Computed values

## interstitial O near the interface of Al2O3 on cation-terminated In0.5Ga0.5As(001), 0.8 Å into the In0.5Ga0.5As from interface 2, the lower cation-terminated (001) face of In0.5Ga0.5As against Al2O3, bonded to 1 As + 1 In at charge 0, bonded to 1 Ga + 2 In at charge -2
HSE06 results
remark: one site in one model; one charge is only metastable; this method missed its lab check
ε(0/-1) − E_VBM, In0.5Ga0.5As: 1.78 eV
energy from the 0/-1 defect transition level up to the In0.5Ga0.5As CBM: -1.26 eV
thermodynamic charge-state transition energy (0/-1) measured from the valence band top of amorphous Al2O3: 3.70 eV
(0/-1) charge transition level below the CBM of amorphous Al2O3: 1.73 eV
ε(0/-2) − E_VBM, In0.5Ga0.5As: 0.82 eV
energy from the 0/-2 defect transition level up to the In0.5Ga0.5As CBM: -0.30 eV

## substitutional Al_Hf defect at the (010) 180° domain wall of Pca2_1 HfO2, with the tetragonal pattern kept and the polar layers in register, at -1% biaxial strain across the polar axis, charge -1, defect at (0, 0, 0) of the non-polar parent's cell, one defect per 53 Å² of wall
r2SCAN+rVV10 results
remark: not checked against measurements; the wall slides freely from some places; the wall is held partway through a step, so it depends on the defects' spacing; uncorrected for its images' field, which can attract the wall
defect-to-DW binding energy (positive means attraction): 0.239 eV

## F-43m ZnTe containing 2.8×10²⁰ cm⁻³ of Cl_Te defects (1.56% of Te sites), periodic array of neutral dopants, at the undoped r2SCAN+rVV10 lattice, no spin-orbit coupling
TASK on r2SCAN geometries results
remark: not checked against measurements
shift of the lowest split CBM level upon doping: -0.247 eV
Bloch spectral weight of the lowest-lying level of the split CB edge: 53 %
E(2nd-lowest split CBM level, doped) − E_CBM(undoped): 0.114 eV
unfolded spectral weight of the second-lowest component of the split conduction band minimum: 41 %

## otherwise uncovered (110) surface of GaAs, reaction H* + H* → H2(g) (recombinative desorption) at two bonded surface atoms (Ga-H and P-H), 1.35 nm² cell
transition-state theory on rev-vdW-DF2//r2SCAN+rVV10 results
remark: r2SCAN+rVV10 missed its lab check on barriers; a higher saddle may lie on the way
lg(k/s⁻¹) at 400 °C: 1.7
lg(k/s⁻¹) at 550 °C: 3.8
lg(k/s⁻¹) at 700 °C: 5.3

## bixbyite indium(III) oxide in Ia-3, no. 206, Be-on-In substitution (Be_In), charge +1, spin 1, on the In site with 6 O at a mean 2.19 Å, about C1 symmetry, nucleus: In with 6 O at 2.14 to 2.32 Å, 2.14 Å from the atom with the most spin
DD-PBE0 on HSE06 geometries results
remark: a lower, rearranged state exists; the sign means little, as η is near 1
CQ(¹¹⁵In): 55.5 MHz

## amorphous 5:1:6 indium-gallium-zinc oxide, Zn atom (bonded to 4 O at 1.90 to 2.19 Å), defect-free, quenched sample 5
r²SCAN results
remark: such values missed their lab check; a learned potential made the glass; the sign means little, as η is near 1
⁶⁷Zn NMR quadrupolar coupling parameter C_Q: 26.0 MHz
asymmetry parameter η of the electric field gradient tensor: 0.99

## magnesium aluminate spinel in Fd-3m, no. 227, interstitial W (W_i)
r²SCAN results
remark: the guest may have taken a host atom's site
net atomic charge of W from Bader analysis, defect charge state +6: 3.20 e
net atomic charge of W from Bader analysis, defect charge state +5: 2.82 e

## the reaction AlH(CH3)2F* → AlH(CH3)F* + CH3* on Al/Ru-terminated RuAl(110)
harmonic transition-state theory on optB88-vdW//rev-vdW-DF2 results
remark: the same calculation in rev-vdW-DF2 missed its lab check on barriers
decadic logarithm of the forward rate coefficient in s⁻¹ at 200 °C: 10.7
decadic logarithm of the forward rate coefficient in s⁻¹ at 300 °C: 11.1
decadic logarithm of the forward rate coefficient in s⁻¹ at 400 °C: 11.3
log₁₀(k_−1/s⁻¹), reverse step, per site with θ = 1 for each reacting adsorbate, T = 300 °C: 3.5

## theta-aluminum oxide in C2/m, no. 12, F-on-O substitution (F_O), on the O site with 3 Al neighbours at a mean 1.79 Å, net spin 0 μB at charge +1 and 1 μB at charge 0, in a metastable form at charge +1
DD-r2SCAN results
remark: one charge is never the lowest (negative U); such values missed their lab check
ΔE_rel at q = +1, initial geometry q = 0: 2.92 eV
dimensionless Huang–Rhys coupling constant S for the defect relaxing in charge state +1 from its charge 0 geometry: 59
1D effective phonon energy ħΩ, charge +1, +1/0 CCD: 46 meV
1D effective phonon energy ħΩ, charge 0, +1/0 CCD: 57 meV
emission FWHM at 0 K for hole capture in charge state 0: 0.93 eV

## gaseous SnH3(iPr), name: trihydrido(isopropyl)tin
binary-encounter-Bethe (BEB) theory on G0W0 levels//ωB97X-D3(BJ) results
remark: not checked against measurements
total ionization cross section at an incident electron energy of 70 eV: 14.4 Å²
total ionization cross section at an incident electron energy of 100 eV: 13.6 Å²
total ionization cross section at an incident electron energy of 200 eV: 10.3 Å²
total ionization cross section at an incident electron energy of 500 eV: 5.85 Å²
total ionization cross section at an incident electron energy of 1000 eV: 3.49 Å²

## vitreous As2Se3, reaction Se-Se + H2O → Se-OH + H-Se of one molecule with one Se-Se bond, at one 2.36 Å bond picked as typical, with the attacked Se bonded to 1 Se and 1 As, and the leaving Se to 1 Se and 1 As at an angle of 108° to the bond, at the transition state
r2SCAN+rVV10 results
remark: a learned potential made the glass; the highest of 2 saddles
net atomic charge on the attacked Se (Bader): 0.21 e
Bader charge on the leaving Se atom: 0.05 e
Bader effective charge of the O atom originating from the molecule: -1.10 e
QTAIM charge of the transferred H atom: 0.15 e

## hexagonal La2O3 in P-3m1, Zn on La's site, charge -2, spin 1/2, about Cs symmetry, nucleus: O with 4 La at 2.35 to 2.41 Å, 3.75 Å from the atom with the most spin
HSE06 results
remark: this charge is never the stable one
isotropic ¹⁷O hyperfine constant A_iso: -7.17 MHz
A_dip(¹⁷O) (A∥ = A_iso + 2A_dip): -3.45 MHz
¹⁷O quadrupolar coupling constant CQ: -0.22 MHz
ηQ: 0.28
atomic spin population (Voronoi partitioning): 0.052 electrons
Ns↑ − Ns↓ in the atom's PAW sphere: 0.001 electrons

## amorphous 3:1:1 indium-gallium-zinc oxide, In atom (bonded to 6 O; 3.72 Å from the defect) at an O vacancy holding one H (charge +1; as H on metal; the missing O was bonded to 2 In, 1 Ga and 1 Zn; nearest metals Ga at 1.7 Å, In at 2.2 Å, In at 2.3 Å, Zn at 2.7 Å and Ga at 3.2 Å)
r²SCAN results
remark: not checked against measurements; a learned potential made the glass; includes a lasting rearrangement of the glass; without the cell's charged background, about 0.2 eV higher per unit of positive charge; with the core hole its sign may differ
In 1s binding energy shift in the initial-state approximation, relative to the In mean in the pristine film: -0.33 eV
initial-state contribution to the In 1s binding energy shift, referenced to the same atom with no defect present: -0.06 eV

## adsorbate-free W (110) facet, Cl atom (bonded to Si; one of 2 alike) of intact adsorbed Si2Cl6, coverage 0.88 per nm²
PBEsol ΔSCF on r2SCAN+rVV10 geometries results
remark: its lab check passed, but had no case like this; at best metastable, as a reacted form is lower; a charge-transfer final state, so the main line may lie higher
Cl 2p3/2 BE (vs. EF, one-point calibration to experiment): 200.45 eV

## cyclo-CCHCHCHCH adsorbed on the Si/Ti-terminated Ti5Si3(0001) surface
rev-vdW-DF2 results
remark: this method missed its lab check; the program warned about an electronic state
ΔEf [CH4(g)/H2(g) reference]: 4.15 eV

## O diffusion along the coincidence interface of Ru(0001) with N-terminated WC-type TaN(0001), matched at 16:13 surface cells, rotated by 13.9°, TaN strained by 2.2% and 2.2%
RPBE results
remark: the same calculation in r2SCAN missed its lab check; an idealized interface
interstitial O migration energy along [2-1-10]: 1.11 eV
interstitial O migration energy along [01-10]: 1.11 eV

## SiC in P63mc, P on C's site at the Si core of the basal 30° Shockley partial, 4H polytype, Burgers vector 1/3⟨1-100⟩, line along ⟨11-20⟩, glide plane (0001), core structure: glide set, with its core atoms paired along the line, one defect per 12.3 Å of line
HSE06 on r2SCAN geometries results
remark: not checked against measurements
lowest-formation-energy charge state in the dislocation core, EF at midgap: 1 e
equilibrium charge state q in the bulk for EF = E_VBM + Eg/2: 1 e

## RuTi in Pm-3m, Be migration by the vacancy mechanism, on Ti's site, paired with a vacancy of Ti
r²SCAN results
q_Bader(Be) at the transition state: 1.27 e
magnetic moment of Be at the transition state: 0 μB
V_rel (saddle point): -6.7 Å^3
nearest beryllium-ruthenium distance at the transition state: 2.62 Å
nearest beryllium-titanium distance at the transition state: 2.93 Å

## polar orthorhombic (Pca21) Hf0.5Zr0.5O2 with Gd on 12.5% of the cation sites and F on 6.25% of the anion sites, stress-free, one quasi-random Hf14Zr14Gd4O60F4 cell, uniform polarization reversal with oxygen crossing the cation planes, through Pbcm
r²SCAN results
remark: the same calculation in r2SCAN+rVV10 missed its lab check; real films switch at far lower fields
intrinsic Ec from the steepest slope of the path (forward): 15.9 MV/cm
intrinsic coercive field for backward switching, from the steepest slope of the energy path: 15.1 MV/cm

## V_O defect in the interface region of a-Y2O3 on a-SiO2, 5.6 Å into the amorphous SiO2 from interface 1, at a site bonded to 2 Si
HSE06 results
remark: one site in one model; a metastable level; includes a wider rearrangement of the stack; an unsure charge correction; this method missed its lab check
thermodynamic charge-state transition energy (+2/+1) measured from the valence band top of amorphous Y2O3: 2.70 eV
(+2/+1) charge transition level below the CBM of amorphous Y2O3: 2.46 eV
thermodynamic charge-state transition energy (+2/+1) measured from the valence band top of amorphous SiO2: 4.12 eV
(+2/+1) charge transition level below the CBM of amorphous SiO2: 3.35 eV

## gas-phase dissociation Si(CH2SiMe3)F3 → SiF3 + CH2SiMe3
CCSD(T)//ωB97X-D3(BJ) results
remark: not checked against measurements
bond strength (BDE, 0 K): 4.43 eV

## amorphous 1:4:1 indium-gallium-zinc oxide, Ga atom (bonded to 4 O; 2.85 Å from the defect) at interstitial H (charge -1; as H on metal; nearest metals In at 1.9 Å, Ga at 1.9 Å, Zn at 2.6 Å, Ga at 2.8 Å and Zn at 3.1 Å)
r²SCAN results
remark: not checked against measurements; a learned potential made the glass; usually not the lowest form at this charge; includes a lasting rearrangement of the glass; without the cell's charged background, about 0.2 eV higher per unit of positive charge; with the core hole its sign may differ
Ga 1s binding energy shift in the initial-state approximation, relative to the Ga mean in the pristine film: -0.04 eV
initial-state contribution to the Ga 1s binding energy shift, referenced to the same atom with no defect present: -0.02 eV

## Ga7AlAs8 in F-43m, K on Al's site, an ordered alloy
r2SCAN with HSE06 band edges + a polaron self-interaction correction results
remark: spin-orbit coupling matters here, and is left out; may be too deep; a charge may not be stable
(-/2-) thermodynamic transition level above the valence band edge: 0.90 eV
(-/2-) thermodynamic transition level below the conduction band edge: 0.59 eV

## Cl-adsorbed Pd(100) (θ = 19.8 Cl/nm², initially adsorbate-free surface), reaction HCl(g) → Cl(surface) + 1/2 H2(g), 1.21 nm² cell
rev-vdW-DF2//r2SCAN+rVV10 results
remark: r2SCAN+rVV10 missed its lab check; a rebuilt layer, which a real surface needn't reach; its electronic state is in doubt; r2SCAN+rVV10's magnetism here may be an artefact
mean energy change of the reaction on going from zero to this coverage: -0.24 eV

## cubic calcium fluoride, Na–F complex (Na_Ca–F_i), charge 0, Cs symmetry, local vibrational mode: the 2nd highest of 3, mainly a stretch of Ca-F
r²SCAN results
remark: the structure may be metastable in r2SCAN; the structure changed as it relaxed; may lie within the host's longitudinal optical band
fractional contribution of the defect's fluorine atom to the kinetic energy of the mode: 0.41
kinetic energy distribution (KED) fraction for one calcium atom 2.29 Å from the defect's fluorine: 0.15
squared amplitude of the normalized mass-weighted eigenvector on one F atom at a distance of 1.76 Å from the defect F: 0.09
squared amplitude of the normalized mass-weighted eigenvector on one F atom at a distance of 1.69 Å from the defect F: 0.09
fractional contribution of the defect's sodium atom to the kinetic energy of the mode: 0.02
displacement angle θ relative to ⟨110⟩ (defect F): 1 deg

## zinc-blende SiGe in F-43m, W on Si's site, an ordered alloy, charge 0, spin 1, about Td symmetry, nucleus: Si with 4 Ge at 2.40 Å, 3.95 Å from the atom with the most spin, mean of 12 alike
PBEsol on HSE06 geometries results
remark: the isotropic part lacks core polarization
²⁹Si isotropic hf coupling (Axx + Ayy + Azz)/3: -21.2 MHz
axial component b of the ²⁹Si hyperfine tensor (A∥ = a + 2b): -1.11 MHz

## non-crystalline Ga-Zn oxide of metal composition Ga:Zn = 1:1, Zn atom (neighbours O at 1.87, 1.89 and 2.02 Å; nearest metal Zn at 2.65 Å; 2.58 Å from the defect) at interstitial H (charge +1; as a hydroxyl; nearest metals Zn at 2.2 Å, Ga at 2.3 Å, Zn at 2.4 Å, Zn at 2.6 Å and Ga at 2.6 Å)
r²SCAN results
remark: such values missed their lab check; a learned potential made the glass
⁶⁷Zn NMR quadrupolar coupling parameter C_Q: 46.4 MHz
asymmetry parameter η of the electric field gradient tensor: 0.75

## intermediate complex in the gas-phase oxidative addition reaction of RhCl(CO)2 with GeH4 yielding RhH(GeH3)Cl(CO)2, singlet, with both the old and the new bonds
r2SCAN-D4//ωB97X-D3(BJ) results
remark: not checked against measurements
298 K enthalpy referenced to the isolated reactants: -70.1 kJ mol⁻¹

## H_i in a-InGaSnZnO (In:Ga:Sn:Zn = 2:1:1:2), 145-atom sample no. 3
r²SCAN results
remark: a learned potential made the glass; not checked against measurements
mean energy over all O sites relative to the most stable form found, charge +1: 0.65 eV
σ(E) across all O sites at charge +1: 0.33 eV

## a Si vacancy near the interface of SiO2 on Si(001) (model 3), 3.4 Å into the Si from interface 1, at a site bonded to 4 Si
HSE06 results
remark: one site in one model
net spin moment, q = -1: 1 μB
shortest Si···Si separation across the vacancy, charge state -1: 3.21 Å
largest Hirshfeld-projected spin on any one atom, an Si atom, charge state -1: 0.24 μB

## a shorted capacitor of polar (Pca21) Hf0.5Zr0.5O2 (001) between W(110) electrodes, 8 cation planes thick, ordered alloy, bcc W strained to fit the film, abrupt single-domain model, polarization counted from cubic fluorite, with Sc in place of all the outermost cations and 1/2 O removed for each outermost cation at its top interface, polarized away from the top interface, at the interface that the polarization points away from
r2SCAN+rVV10 results
remark: not checked against measurements; the film reconstructed here
distance between the film's outermost cation plane and the first electrode plane: 2.89 Å
buckling of the interfacial electrode plane: 0.41 Å
Bader charge per unit area of the electrode half nearer the interface: 1.79 e/nm²
mean Bader charge on the outermost oxygen atoms of the film: -1.23 e
greatest out-of-plane protrusion of the film's O atoms past its interfacial cation layer: 1.72 Å

## hydroxyl-covered m-HfO2(-111) with terminal OH at 2.3/nm², bridging OH at 2.3/nm² and H2O at 2.3/nm², C atom (bonded to 3 H and C) of intact adsorbed EtOH, coverage 0.76 per nm²
r2SCAN on r2SCAN+rVV10 geometries results
Bader charge on C in the ground state: 0.02 e
final-state Bader charge of C, including the core-hole charge: -1.13 e
number of electrons gained by the adsorbate on core-hole formation from Bader analysis, which overestimates the charge transfer: 0.09